Relaxed structures from a DFT study of these cases:
- bis(ethylcyclopentadienyl)ruthenium adsorbed on a full inhibitor layer of ethanethiol (bound by EtSH → C2H5S* + ½ H2; 5.0 per nm²) on bare TiN(100)
- the reaction [C2H5S]* + Ru(EtCp)2 → EtCp* + [C2H5S]Ru(EtCp) (Ru(EtCp)2 = bis(ethylcyclopentadienyl)ruthenium) at a full inhibitor layer of ethanethiol (bound by EtSH → C2H5S* + ½ H2; 5.0 per nm²) on bare TiN(100)
- bis(ethylcyclopentadienyl)ruthenium adsorbed on a full inhibitor layer of ethanethiol (bound by EtSH → C2H5S* + ½ H2; 5.0 per nm²), less one molecule per cell, on bare TiN(100)
- the reaction [C2H5S]* + Ru(EtCp)2 → EtCp* + [C2H5S]Ru(EtCp) (Ru(EtCp)2 = bis(ethylcyclopentadienyl)ruthenium) at a full inhibitor layer of ethanethiol (bound by EtSH → C2H5S* + ½ H2; 5.0 per nm²), less one molecule per cell, on bare TiN(100)

They can include metastable forms and reference structures, such as a clean host or a free molecule. Learned potentials proposed many of the starting structures, and made any amorphous part.

A slab (C18H45N80S9Ti80), relaxed in r2SCAN+rVV10 with the first 80 atoms held:
232
Lattice="13.3585 0 0 0 13.3585 0 0 0 25" pbc="T T F"
N 0 0 6
N 6.679 0 6
Ti 4.676 0.668 6
Ti 11.355 0.668 6
N 2.672 1.336 6
N 9.351 1.336 6
Ti 0.668 2.004 6
Ti 7.347 2.004 6
N 5.343 2.672 6
N 12.023 2.672 6
Ti 3.34 3.34 6
Ti 10.019 3.34 6
N 1.336 4.008 6
N 8.015 4.008 6
Ti 6.011 4.676 6
Ti 12.691 4.676 6
N 4.008 5.343 6
N 10.687 5.343 6
Ti 2.004 6.011 6
Ti 8.683 6.011 6
N 0 6.679 6
N 6.679 6.679 6
Ti 4.676 7.347 6
Ti 11.355 7.347 6
N 2.672 8.015 6
N 9.351 8.015 6
Ti 0.668 8.683 6
Ti 7.347 8.683 6
N 5.343 9.351 6
N 12.023 9.351 6
Ti 3.34 10.019 6
Ti 10.019 10.019 6
N 1.336 10.687 6
N 8.015 10.687 6
Ti 6.011 11.355 6
Ti 12.691 11.355 6
N 4.008 12.023 6
N 10.687 12.023 6
Ti 2.004 12.691 6
Ti 8.683 12.691 6
Ti 0 0 8.112
Ti 6.679 0 8.112
N 4.676 0.668 8.112
N 11.355 0.668 8.112
Ti 2.672 1.336 8.112
Ti 9.351 1.336 8.112
N 0.668 2.004 8.112
N 7.347 2.004 8.112
Ti 5.343 2.672 8.112
Ti 12.023 2.672 8.112
N 3.34 3.34 8.112
N 10.019 3.34 8.112
Ti 1.336 4.008 8.112
Ti 8.015 4.008 8.112
N 6.011 4.676 8.112
N 12.691 4.676 8.112
Ti 4.008 5.343 8.112
Ti 10.687 5.343 8.112
N 2.004 6.011 8.112
N 8.683 6.011 8.112
Ti 0 6.679 8.112
Ti 6.679 6.679 8.112
N 4.676 7.347 8.112
N 11.355 7.347 8.112
Ti 2.672 8.015 8.112
Ti 9.351 8.015 8.112
N 0.668 8.683 8.112
N 7.347 8.683 8.112
Ti 5.343 9.351 8.112
Ti 12.023 9.351 8.112
N 3.34 10.019 8.112
N 10.019 10.019 8.112
Ti 1.336 10.687 8.112
Ti 8.015 10.687 8.112
N 6.011 11.355 8.112
N 12.691 11.355 8.112
Ti 4.008 12.023 8.112
Ti 10.687 12.023 8.112
N 2.004 12.691 8.112
N 8.683 12.691 8.112
N 0.006 0.009 10.233
Ti 4.68 0.641 10.226
Ti 11.328 0.641 10.214
N 2.676 1.335 10.23
Ti 7.365 1.986 10.233
Ti 0.68 2.05 10.208
N 12.025 2.674 10.24
Ti 3.343 3.338 10.223
Ti 10.034 3.363 10.233
Ti 6.021 4.681 10.227
Ti 12.704 4.696 10.225
N 4.01 5.341 10.247
Ti 1.998 6.003 10.226
Ti 8.689 6.012 10.217
Ti 4.656 7.348 10.243
Ti 11.35 7.346 10.246
Ti 0.679 8.687 10.233
Ti 7.336 8.665 10.243
Ti 3.349 10.018 10.218
Ti 9.999 10.061 10.244
N 1.33 10.688 10.245
Ti 6.011 11.374 10.236
Ti 12.651 11.351 10.215
Ti 2.035 12.677 10.203
Ti 8.687 12.671 10.244
N 6.684 0.005 10.296
N 9.358 1.335 10.258
N 5.354 2.661 10.265
N 1.344 4.014 10.251
N 8.022 4.004 10.253
N 10.698 5.351 10.252
N 0.001 6.694 10.257
N 6.675 6.677 10.259
N 2.668 8.013 10.255
N 9.35 8.027 10.252
N 5.343 9.351 10.259
N 12.012 9.355 10.263
N 7.999 10.681 10.265
N 4.009 12.016 10.253
N 10.681 12.025 10.286
Ti -0.001 0.013 12.196
Ti 2.669 1.33 12.22
Ti 12.043 2.706 12.239
Ti 4.001 5.334 12.246
Ti 1.349 10.701 12.239
N 4.617 0.618 12.275
N 11.427 0.685 12.266
N 0.676 2.003 12.323
N 7.429 2.027 12.273
N 3.362 3.324 12.323
Ti 8.035 4.021 12.268
N 5.996 4.643 12.337
N 12.723 4.684 12.301
N 2.011 5.99 12.287
N 8.715 6.021 12.271
Ti 0.002 6.697 12.274
Ti 9.34 8 12.25
N 0.642 8.715 12.344
N 7.336 8.653 12.335
Ti 5.335 9.335 12.273
N 3.323 10.007 12.275
N 9.953 10.033 12.324
N 5.978 11.37 12.288
N 12.726 11.417 12.269
N 1.982 12.709 12.301
N 8.667 12.673 12.268
Ti 6.646 0.036 12.436
Ti 9.379 1.317 12.357
Ti 5.368 2.667 12.367
N 10.027 3.326 12.352
N 4.662 7.347 12.372
N 11.353 7.365 12.377
Ti 12.011 9.384 12.369
Ti 1.348 4.006 12.495
Ti 10.698 5.34 12.47
Ti 6.665 6.646 12.462
Ti 2.636 8.016 12.483
Ti 7.994 10.703 12.482
Ti 4.001 12.005 12.526
Ti 10.683 12.023 12.668
S 5.76 1.473 14.518
H 2.935 2.059 14.543
S 9.82 0.202 14.574
S 11.467 10.342 14.601
H 11.673 1.756 14.726
H 9.044 7.213 14.712
H 0.573 1.097 14.791
S 10.816 4.997 14.812
S 6.922 6.101 14.77
H 12.948 6.114 14.781
S 2.128 7.947 14.785
S 7.28 10.972 14.754
S 3.642 11.347 14.778
S 1.456 3.955 14.874
H 0.039 11.762 14.881
H 7.934 2.387 15.012
H 3.643 6.103 15.064
H 11.634 7.236 15.186
H 7.721 8.317 15.197
C 2.229 2.361 15.331
C 8.145 7.323 15.347
H 0.396 10.087 15.31
C 11.222 1.022 15.404
C 12.033 6.237 15.381
H 4.438 7.646 15.387
C 13.013 10.884 15.415
H 11.972 0.256 15.604
C 1.23 1.264 15.647
C 6.993 2.305 15.568
C 3.528 7.072 15.565
H 6.633 3.317 15.762
H 1.737 0.323 15.877
H 9.064 9.86 15.955
H 5.347 12.4 16.064
H 3.868 13.348 16.126
H 2.867 2.559 16.196
C 8.422 10.716 16.156
H 9.069 11.594 16.213
C 4.265 12.334 16.182
H 0.6 1.544 16.493
H 10.063 2.492 16.482
H 7.591 0.531 16.647
C 10.8 1.715 16.686
C 12.391 6.063 16.844
C 8.536 7.084 16.794
C 7.19 1.524 16.858
H 8.946 6.08 16.913
C 12.783 11.197 16.883
H 12.83 5.08 17.016
C 3.291 6.853 17.047
H 11.999 11.945 17.018
H 11.665 2.2 17.147
H 13.123 6.822 17.132
H 9.294 7.806 17.107
H 2.4 6.244 17.206
H 0.345 11.576 17.334
H 10.375 1.003 17.396
H 6.243 1.411 17.388
H 7.67 7.188 17.45
H 6.949 9.67 17.356
H 12.483 10.299 17.424
C 7.621 10.528 17.434
H 7.889 2.046 17.515
H 11.508 6.17 17.476
H 4.148 6.333 17.483
H 4.302 10.641 17.525
C 3.887 11.649 17.483
H 3.16 7.803 17.567
H 7.012 11.409 17.648
H 2.804 11.569 17.591
H 8.293 10.363 18.28
H 4.277 12.217 18.333

A slab (C23H49N80S8Ti80), relaxed in r2SCAN+rVV10 with the first 80 atoms held:
240
Lattice="13.3585 0 0 0 13.3585 0 0 0 32.5" pbc="T T F"
N 0 0 6
N 6.679 0 6
Ti 4.676 0.668 6
Ti 11.355 0.668 6
N 2.672 1.336 6
N 9.351 1.336 6
Ti 0.668 2.004 6
Ti 7.347 2.004 6
N 5.343 2.672 6
N 12.023 2.672 6
Ti 3.34 3.34 6
Ti 10.019 3.34 6
N 1.336 4.008 6
N 8.015 4.008 6
Ti 6.011 4.676 6
Ti 12.691 4.676 6
N 4.008 5.343 6
N 10.687 5.343 6
Ti 2.004 6.011 6
Ti 8.683 6.011 6
N 0 6.679 6
N 6.679 6.679 6
Ti 4.676 7.347 6
Ti 11.355 7.347 6
N 2.672 8.015 6
N 9.351 8.015 6
Ti 0.668 8.683 6
Ti 7.347 8.683 6
N 5.343 9.351 6
N 12.023 9.351 6
Ti 3.34 10.019 6
Ti 10.019 10.019 6
N 1.336 10.687 6
N 8.015 10.687 6
Ti 6.011 11.355 6
Ti 12.691 11.355 6
N 4.008 12.023 6
N 10.687 12.023 6
Ti 2.004 12.691 6
Ti 8.683 12.691 6
Ti 0 0 8.112
Ti 6.679 0 8.112
N 4.676 0.668 8.112
N 11.355 0.668 8.112
Ti 2.672 1.336 8.112
Ti 9.351 1.336 8.112
N 0.668 2.004 8.112
N 7.347 2.004 8.112
Ti 5.343 2.672 8.112
Ti 12.023 2.672 8.112
N 3.34 3.34 8.112
N 10.019 3.34 8.112
Ti 1.336 4.008 8.112
Ti 8.015 4.008 8.112
N 6.011 4.676 8.112
N 12.691 4.676 8.112
Ti 4.008 5.343 8.112
Ti 10.687 5.343 8.112
N 2.004 6.011 8.112
N 8.683 6.011 8.112
Ti 0 6.679 8.112
Ti 6.679 6.679 8.112
N 4.676 7.347 8.112
N 11.355 7.347 8.112
Ti 2.672 8.015 8.112
Ti 9.351 8.015 8.112
N 0.668 8.683 8.112
N 7.347 8.683 8.112
Ti 5.343 9.351 8.112
Ti 12.023 9.351 8.112
N 3.34 10.019 8.112
N 10.019 10.019 8.112
Ti 1.336 10.687 8.112
Ti 8.015 10.687 8.112
N 6.011 11.355 8.112
N 12.691 11.355 8.112
Ti 4.008 12.023 8.112
Ti 10.687 12.023 8.112
N 2.004 12.691 8.112
N 8.683 12.691 8.112
N 0.001 0.006 10.224
Ti 4.7 0.65 10.235
Ti 11.325 0.624 10.202
N 2.685 1.349 10.236
Ti 0.673 2.027 10.213
N 12.026 2.678 10.235
Ti 10.029 3.347 10.222
Ti 3.392 3.373 10.235
N 1.345 4.014 10.238
Ti 12.685 4.731 10.218
Ti 2.002 6.01 10.227
Ti 8.674 6.008 10.218
Ti 4.688 7.285 10.231
Ti 11.366 7.344 10.241
Ti 7.331 8.665 10.232
N 5.337 9.34 10.246
Ti 3.333 10.014 10.214
Ti 10.02 10.07 10.233
Ti 12.682 11.349 10.24
Ti 6.015 11.396 10.208
N 4 12.017 10.247
Ti 2.014 12.675 10.188
Ti 8.671 12.688 10.246
N 6.685 0.003 10.276
N 9.354 1.331 10.251
Ti 7.345 1.971 10.253
N 5.361 2.664 10.28
N 8.017 3.995 10.273
Ti 6.016 4.685 10.259
N 4.014 5.336 10.273
N 10.685 5.35 10.258
N 0.001 6.694 10.26
N 6.682 6.673 10.256
N 2.669 8.012 10.25
N 9.353 8.029 10.253
Ti 0.636 8.681 10.251
N 12.01 9.359 10.273
N 1.331 10.681 10.272
N 8.001 10.684 10.259
N 10.683 12.022 10.283
Ti 0.003 0.024 12.194
N 11.425 0.677 12.235
Ti 2.654 1.351 12.216
Ti 12.042 2.69 12.216
Ti 1.344 4.011 12.224
Ti 9.334 8.008 12.236
Ti 5.335 9.323 12.233
N 5.941 11.359 12.217
N 1.972 12.763 12.209
N 4.644 0.61 12.312
Ti 9.367 1.292 12.347
N 7.417 1.984 12.307
N 10.041 3.297 12.283
Ti 8.067 4.029 12.297
N 12.703 4.676 12.336
N 1.998 6.009 12.254
N 8.696 6.03 12.25
N 4.667 7.342 12.346
Ti 2.649 8.003 12.251
N 3.356 9.96 12.274
N 9.948 10.039 12.28
N 12.727 11.416 12.329
N 8.674 12.685 12.281
N 0.676 2.019 12.38
Ti 5.367 2.629 12.402
N 3.345 3.329 12.372
N 6.026 4.655 12.406
Ti 10.686 5.338 12.444
N 11.326 7.357 12.36
N 0.666 8.715 12.402
N 7.338 8.689 12.361
Ti 12.024 9.396 12.385
Ti 1.385 10.704 12.361
Ti 7.983 10.713 12.365
Ti 3.971 11.991 12.353
Ti 4.038 5.335 12.542
Ti 6.692 6.687 12.519
Ti 13.338 6.69 12.494
Ti 10.684 12.015 12.689
Ti 6.642 13.346 12.731
H 2.485 5.587 14.355
S 2.813 11.419 14.532
S 6.916 11.48 14.544
S 9.962 0.29 14.601
S 5.776 1.514 14.622
H 11.727 1.955 14.642
S 11.191 10.264 14.582
S 10.121 4.64 14.678
C 3.488 5.427 14.754
S 6.883 6.521 14.842
H 2.973 0.439 14.878
H 7.952 2.511 14.868
H 0.886 4.422 14.909
S 0.208 6.755 14.854
H 2.76 8.069 14.87
H 1.28 13.258 14.893
H 3.555 3.183 15.006
H 4.497 8.369 14.99
H 8.305 8.456 15.197
H 13.147 11.509 15.216
C 2.29 13.022 15.248
H 12.257 0.403 15.318
C 11.433 1.125 15.298
H 6.608 8.875 15.315
C 3.773 4.16 15.408
H 12.556 4.636 15.375
C 7.037 2.528 15.468
H 6.645 3.548 15.48
C 0.204 5.044 15.505
C 3.642 7.921 15.524
C 7.343 8.121 15.605
C 3.858 6.459 15.715
H 11.206 6.529 15.688
H 9.45 6.709 15.662
C 12.543 10.741 15.71
H 13.182 9.865 15.842
C 10.26 6.012 15.871
C 7.743 11.614 16.165
H 8.389 12.49 16.172
H 8.391 10.739 16.261
H 10.355 2.414 16.639
C 4.339 4.419 16.633
H 3.247 9.739 16.636
C 11.154 1.675 16.684
C 4.37 5.831 16.833
C 3.403 8.677 16.825
C 2.336 12.997 16.765
H 7.791 1.063 16.874
C 7.324 2.048 16.878
H 11.275 12.044 16.881
C 0.648 5.023 16.956
C 11.98 11.225 17.035
H 12.049 2.165 17.079
H 1.669 5.393 17.056
C 7.416 7.996 17.116
H 6.054 12.551 17.128
H 3.353 12.806 17.11
H 2.009 0.6 17.172
H 6.044 10.79 17.237
H 1.692 12.211 17.161
H 4.683 3.678 17.344
H 0.617 4.001 17.345
C 10.178 5.491 17.295
H 2.527 8.274 17.339
C 6.688 11.672 17.258
H 10.861 0.883 17.375
H 8.006 2.747 17.369
H 8.113 7.215 17.418
H 6.409 1.995 17.471
H 10.965 4.76 17.491
H 9.214 5.011 17.481
H 6.439 7.746 17.528
H 4.26 8.575 17.495
H 11.446 10.419 17.541
H 13.348 5.643 17.567
H 7.745 8.94 17.559
H 4.739 6.318 17.725
H 12.778 11.573 17.696
H 10.295 6.311 18.009
H 7.162 11.732 18.242

A slab (C30H58N80RuS8Ti80), relaxed in r2SCAN+rVV10 with the first 80 atoms held:
257
Lattice="13.3585 0 0 0 13.3585 0 0 0 30" pbc="T T F"
N 0 0 6
N 6.679 0 6
Ti 4.676 0.668 6
Ti 11.355 0.668 6
N 2.672 1.336 6
N 9.351 1.336 6
Ti 0.668 2.004 6
Ti 7.347 2.004 6
N 5.343 2.672 6
N 12.023 2.672 6
Ti 3.34 3.34 6
Ti 10.019 3.34 6
N 1.336 4.008 6
N 8.015 4.008 6
Ti 6.011 4.676 6
Ti 12.691 4.676 6
N 4.008 5.343 6
N 10.687 5.343 6
Ti 2.004 6.011 6
Ti 8.683 6.011 6
N 0 6.679 6
N 6.679 6.679 6
Ti 4.676 7.347 6
Ti 11.355 7.347 6
N 2.672 8.015 6
N 9.351 8.015 6
Ti 0.668 8.683 6
Ti 7.347 8.683 6
N 5.343 9.351 6
N 12.023 9.351 6
Ti 3.34 10.019 6
Ti 10.019 10.019 6
N 1.336 10.687 6
N 8.015 10.687 6
Ti 6.011 11.355 6
Ti 12.691 11.355 6
N 4.008 12.023 6
N 10.687 12.023 6
Ti 2.004 12.691 6
Ti 8.683 12.691 6
Ti 0 0 8.112
Ti 6.679 0 8.112
N 4.676 0.668 8.112
N 11.355 0.668 8.112
Ti 2.672 1.336 8.112
Ti 9.351 1.336 8.112
N 0.668 2.004 8.112
N 7.347 2.004 8.112
Ti 5.343 2.672 8.112
Ti 12.023 2.672 8.112
N 3.34 3.34 8.112
N 10.019 3.34 8.112
Ti 1.336 4.008 8.112
Ti 8.015 4.008 8.112
N 6.011 4.676 8.112
N 12.691 4.676 8.112
Ti 4.008 5.343 8.112
Ti 10.687 5.343 8.112
N 2.004 6.011 8.112
N 8.683 6.011 8.112
Ti 0 6.679 8.112
Ti 6.679 6.679 8.112
N 4.676 7.347 8.112
N 11.355 7.347 8.112
Ti 2.672 8.015 8.112
Ti 9.351 8.015 8.112
N 0.668 8.683 8.112
N 7.347 8.683 8.112
Ti 5.343 9.351 8.112
Ti 12.023 9.351 8.112
N 3.34 10.019 8.112
N 10.019 10.019 8.112
Ti 1.336 10.687 8.112
Ti 8.015 10.687 8.112
N 6.011 11.355 8.112
N 12.691 11.355 8.112
Ti 4.008 12.023 8.112
Ti 10.687 12.023 8.112
N 2.004 12.691 8.112
N 8.683 12.691 8.112
N 0.005 0.006 10.231
Ti 11.324 0.639 10.212
Ti 4.683 0.682 10.229
N 2.672 1.339 10.237
Ti 0.675 2.049 10.205
N 12.021 2.672 10.244
Ti 3.354 3.338 10.225
Ti 10.026 3.346 10.241
N 1.339 4.011 10.247
Ti 6.024 4.683 10.225
Ti 12.693 4.698 10.225
Ti 1.995 5.993 10.228
Ti 8.686 6.007 10.231
Ti 4.668 7.337 10.238
N 9.357 8.02 10.246
Ti 7.344 8.645 10.209
Ti 0.671 8.702 10.245
N 5.343 9.344 10.244
Ti 3.334 9.997 10.21
Ti 10.042 10.05 10.221
N 8.003 10.685 10.243
Ti 5.973 11.37 10.239
Ti 12.665 11.35 10.231
Ti 2.036 12.674 10.206
Ti 8.709 12.696 10.229
N 9.346 1.338 10.262
Ti 7.336 1.995 10.251
N 5.351 2.674 10.261
N 8.02 4 10.253
N 4.01 5.34 10.252
N 10.69 5.346 10.259
N 0.002 6.694 10.268
N 6.679 6.675 10.255
Ti 11.353 7.341 10.26
N 2.665 8.003 10.254
N 12.024 9.353 10.267
N 1.335 10.691 10.271
N 4.006 12.02 10.258
N 10.686 12.024 10.271
N 6.683 13.354 10.256
Ti 13.354 0.003 12.195
Ti 2.675 1.343 12.235
Ti 12.033 2.695 12.243
Ti 5.328 9.335 12.245
Ti 7.992 10.685 12.215
Ti 6.642 -0.001 12.281
N 4.666 0.665 12.347
N 11.411 0.669 12.256
N 0.664 1.991 12.292
N 3.336 3.333 12.314
Ti 8.024 4.005 12.262
N 6.038 4.7 12.286
N 12.708 4.686 12.3
Ti 4.014 5.332 12.261
N 2.014 5.962 12.277
N 8.686 6.014 12.314
Ti 0.008 6.698 12.297
Ti 9.357 7.992 12.252
N 0.645 8.726 12.344
N 7.355 8.704 12.295
N 3.352 9.964 12.26
N 9.965 10.027 12.263
Ti 1.399 10.7 12.335
N 12.724 11.411 12.309
N 8.66 12.648 12.319
N 1.977 12.74 12.268
Ti 9.369 1.299 12.367
N 7.351 1.994 12.377
N 10.016 3.313 12.351
N 4.662 7.337 12.362
N 11.354 7.359 12.392
Ti 2.644 8.006 12.434
Ti 12.021 9.415 12.372
N 5.996 11.34 12.387
Ti 3.981 12.021 12.386
Ti 5.351 2.687 12.476
Ti 1.329 3.994 12.481
Ti 10.697 5.322 12.487
Ti 6.673 6.699 12.479
Ti 10.663 12.034 12.709
H 9.148 7.267 14.474
S 9.928 0.304 14.637
H 2.86 1.969 14.611
S 11.175 10.379 14.575
S 2.963 11.669 14.618
H 5.686 12.936 14.568
H 11.567 2.093 14.712
H 7.352 4.312 14.654
S 1.981 7.737 14.723
H 1.202 1.312 14.776
S 5.256 3.142 14.81
S 1.197 3.716 14.84
S 10.755 4.936 14.825
H 3.28 5.714 14.825
S 6.771 7.014 14.844
H 4.063 9.549 14.782
H 12.896 6.02 14.897
H 8.372 8.813 14.979
H 12.274 0.519 15.145
H 7.097 0.556 15.071
H 7.593 2.595 15.099
C 1.904 2.063 15.156
C 8.421 7.734 15.163
H 13.227 11.488 15.196
C 11.407 1.173 15.286
C 6.986 3.484 15.288
H 11.594 7.154 15.285
C 3.245 6.629 15.436
H 4.213 7.127 15.361
C 4.05 10.443 15.419
H 5.056 10.869 15.441
C 6.418 13.111 15.366
C 11.967 6.143 15.469
H 7.02 12.21 15.511
C 12.391 11.051 15.753
H 0.059 9.195 16.188
H 11.876 11.856 16.286
H 5.104 1.05 16.444
H 9.314 11.002 16.433
C 5.652 0.12 16.635
C 2.181 1.832 16.63
C 8.898 7.446 16.575
C 11.245 1.551 16.747
C 7.088 3.923 16.738
H 9.062 6.376 16.699
C 12.882 9.985 16.717
H 2.551 0.814 16.778
H 9.834 7.977 16.766
H 2.58 9.658 16.783
C 3.591 10.064 16.814
H 6.787 10.105 16.805
H 4.9 12.714 16.844
H 10.426 2.263 16.867
H 6.547 4.858 16.891
H 1.997 5.707 16.937
C 12.264 5.919 16.939
C 2.943 6.244 16.872
H 8.45 1.024 16.966
H 2.932 2.535 16.992
H 8.137 4.085 16.999
H 12.158 2.035 17.102
H 12.682 4.923 17.096
H 1.27 1.963 17.217
H 3.734 5.587 17.246
H 4.255 9.298 17.224
H 12.994 6.657 17.283
H 8.167 7.784 17.308
H 12.047 9.538 17.26
H 11.038 0.676 17.367
H 6.683 3.16 17.404
H 0.208 10.43 17.445
C 8.866 10.73 17.377
H 11.361 6.018 17.544
H 2.895 7.126 17.514
H 3.606 10.926 17.485
C 7.528 10.27 17.577
C 6.524 0.289 17.833
C 7.874 0.766 17.842
H 5.902 7.738 18.237
C 9.514 10.747 18.651
Ru 7.813 12.116 18.665
H 10.537 11.035 18.838
C 7.337 10.006 18.973
C 6.15 0.053 19.197
C 8.328 0.818 19.194
H 5.229 9.945 19.234
C 5.975 7.924 19.313
H 9.301 1.147 19.524
H 5.184 13.059 19.528
C 6.114 9.42 19.602
C 8.575 10.3 19.629
H 6.842 7.371 19.682
H 5.082 7.513 19.787
C 7.261 0.375 20.034
H 6.151 9.592 20.681
H 8.76 10.191 20.687
H 7.286 0.312 21.11
